First-principles data

Q: What does vdW-DF3-opt2 give for Sr$_2$Pb$_4$TeSe$_5$ (C2/m, no. 12) (remark: doubtful: it includes the strain energy of another functional's geometry)?
A: The energy of mixing from SrPb2Te3 and SrPb2Se3 in the P-3m1 structure is -3.000 meV/atom.